Computed values

At the HLE17 level, Au3Zn (P-6m2) (remark: doubtful) shows a density of states within about 0.4 eV of the Fermi level of 0.307 states/eV per atom.
According to r2SCAN+D3(BJ)-ATM, the Sc4AuGa3 (110) surface (P4/mmm, no. 123) (4.7 Å thick layer) has a work function of 3.84 eV.
At the r2SCAN meta-GGA level, a neutral Cl monovacancy (site 1 of 2) in Na2LiIrCl6 (R3, no. 146) (40-atom supercell) shows a net spin moment of the cell of 1 μB and a largest spin moment on one atom of 0.592 μB.
According to rev-vdW-DF2, neutral antisite Pt on the Mg sublattice in MgPt2In (I4/mmm, no. 139) (32-atom supercell) has a density of states within about 0.4 eV of the Fermi level of 0.286 states/eV per atom.